DFT results

Q: What does HSE06 give for a F–Fe defect pair (F$_\text{N}$–Fe$_\text{Ga}$) in wurtzite GaN [P6$_3$mc, No. 186] (charge +1, spin 2, about Cs symmetry, nucleus: Ga with 4 N at 1.94 to 1.95 Å, 3.01 Å from the atom with the most spin, mean of 2 alike)?
A: The ⁶⁹Ga quadrupolar coupling constant C$_Q$ is -2.73 MHz, the η$_{EFG}$ is 0.14, the net spin within the atom's Voronoi cell is 0.008 electrons, the s-orbital spin population in the atom's PAW sphere is 0.002 electrons, the l = 1 component of the spin population in the atom's PAW sphere is 0.003 electrons and the atomic d spin population ρ$_d$ (PAW sphere) is 0.003 electrons.